DFT results

Calculations on an O atom (of a hydroxyl; neighbours Zn at 1.97 Å (which has 4 O), In at 2.14 Å (5 O); H at 0.970 Å; 0.97 Å from the defect) at interstitial H (charge +1; as a hydroxyl; nearest metals Zn at 2.5 Å, Zn at 2.5 Å, In at 2.7 Å, Ga at 2.9 Å and Zn at 3.0 Å) in amorphous InGaZnO_x (In/Ga/Zn molar ratio 1/3/6) (smeared by 1 eV, energy axis anchored to the peak position measured for ZnO) with r²SCAN with a full core hole (remark: not checked against measurements; a learned potential made the glass; the structure isn't a minimum in HSE06) yield a X-ray absorption cross-section σ at O K-edge peak 1 of 2 of 1.21 Mb and a σ_peak (O K-edge, 2nd of 2 peaks) of 0.84 Mb.